Calculated properties

An In atom (bonded to 6 O; 3.16 Å from the defect) at an O vacancy holding two H (charge +2; as one H on metal and a hydroxyl; the missing O was bonded to 3 In and 1 Zn; nearest metals In at 2.0 Å, In at 2.3 Å, In at 2.4 Å, Zn at 2.4 Å and Zn at 3.0 Å) in amorphous InGaZnO4 was studied in LAK on r2SCAN geometries (remark: such values missed their lab check, which had only other elements; a learned potential made the glass), where its ¹¹⁵In quadrupolar coupling constant C_Q equals -139 MHz.